Computed values

r2SCAN+rVV10 run on clean W(110) surface, reaction [C6H6N]* + HfI4 → I* + [C6H6N]HfI3* at a full inhibitor layer of aniline (bound by aniline → C6H6N* + ½ H2; 2.7 per nm²), slab cell with a surface area of 1.48 nm² finished: Bader charge of the reacting W atom at the transition state = 0.16 e, Bader charge of the reacting N atom at the transition state = -1.24 e, Bader charge of the reacting Hf atom at the transition state = 2.05 e, Bader charge of the reacting I atom at the transition state = -0.52 e